Q: What does DFT (r2SCAN) give for MgSi₁₂C₁₂(0001) surface [P3m1] (remark: may be polar)?
A: The surface energy is 1.9 J/m².

Q: What does DFT (r2SCAN) give for the (10-11) surface of Ti3ON [R-3]?
A: The surface energy is 2.1 J/m².

Q: What does DFT (r2SCAN) give for the (10-10) surface of Hg5CdS6 [P31m]?
A: The surface energy is 0.2 J/m².

Q: What does DFT (r2SCAN) give for the (20-21) surface plane of SnSe (tin selenide) [P6₃mc] (remark: perhaps lowered by a distortion)?
A: The surface energy is 0.1 J/m².

Task: estimate the DFT (r2SCAN) result for Sr₃PbO₄(10-11) surface [R3m] (remark: may be polar).
Answer: surface energy 0.5 J/m²

Task: estimate the DFT (r2SCAN) result for the (001) surface of MnCoZn2 [Immm].
Answer: surface energy 1.8 J/m²

Task: estimate the DFT (r2SCAN) result for Li₂InAl(11-20) surface [R-3m].
Answer: surface energy 0.7 J/m²

Q: What does DFT (r2SCAN) give for WCoB(210) surface [Pnma] (without spin polarization)?
A: The surface energy is 3.4 J/m².

Task: estimate the r2SCAN+rVV10 result for PbSn₃O₈(101) surface [C222].
Answer: surface energy 1.2 J/m²

Task: estimate the DFT (r2SCAN) result for the (100) surface of BaAg4Al4 [I422].
Answer: surface energy 0.9 J/m²

Task: estimate the DFT (r2SCAN) result for Zn₃Te₂S(101) surface [Cc].
Answer: surface energy 0.3 J/m²

Q: What does DFT (r2SCAN) give for the (0001) surface of Sc7B10S2 [P-31m]?
A: The surface energy is 1.1 J/m².

Task: estimate the r2SCAN+rVV10 result for the (20-25) surface plane of NF₃ (nitrogen trifluoride) [R3m].
Answer: surface energy 0.1 J/m²

Task: estimate the DFT (r2SCAN) result for the (21-31) surface of Zr6RuAl2 [P-62m].
Answer: surface energy 1.9 J/m²

Task: estimate the DFT (r2SCAN) result for ErPtGa₅(101) surface [P4/mmm].
Answer: surface energy 1.0 J/m²

Task: estimate the r2SCAN+rVV10 result for Rb₆PdGe₄Cl₂₄(11-1) surface [C2/m].
Answer: surface energy 0.1 J/m²